{"formula": "Ru", "sg": "P63/mmc", "case": "brittle cleavage along a (0001) sheet of Y solutes occupying Ru lattice sites, 3.95 Y per nm² or 1 per 4 primitive cells of the plane, neutral cell, cut between atomic planes 2.13 Å apart", "xc": "RPBE on rescaled r2SCAN geometries", "remark": "not checked against measurements", "W_sep(with Y) − W_sep(pure) per Y atom for rigid cleavage [eV]": -1.25, "peak cohesive stress in unrelaxed cleavage, approximated by the stress at r2SCAN's peak-stress opening [GPa]": 28.3, "peak traction change Δσ_max/σ_max,0 relative to the pure crystal (estimated at the r²SCAN peak opening) [%]": -18.8}